| Formula | Space group | Functional | n$_{∞}$ | Optical permittivity ε$_{opt}$ | Index of refraction n for 589 nm light | Long-wavelength refractive-index anisotropy | Birefringence at a wavelength of 589 nm | Direct absorption edge (α = 1 μm⁻¹) [eV] |
|---|---|---|---|---|---|---|---|---|
| ScAuBaTe$_{2}$Se | Cmcm | r²SCAN+rVV10 shifted to the HSE06 gap | 3.06 | 9.35 | 3.60 | 0.137 | 0.302 | 1.42 |